DFT results

Formula & Symmetry & Method & Voigt–Reuss–Hill shear modulus [GPa] & Young's modulus E in the Hill approximation [GPa] & VRH Poisson's ratio & experimental value \\
\hline
Li & Fm-3m & MEAM (force field) & 5.62 & 14.74 & 0.311 & Li (bcc, Im-3m): Young's modulus = 11.47 GPa (83 K), Poisson's ratio = 0.36 (298 K); Li (phase not stated): shear modulus = 4.2 GPa (83 K, low reliability) \\